Computed values

formula & symmetry & system & method & remark & γ$_{surf}$ [J/m²] \\
\hline
Pb$_{15}$Zr$_{16}$O$_{48}$Te & C2, no. 5 & (100) facet & r²SCAN & - & 0.9 \\
ordered Hg$_{0.3}$Zn$_{0.7}$SiAs$_2$ & C2, no. 5 & (015) facet & r²SCAN & may be polar & 0.8 \\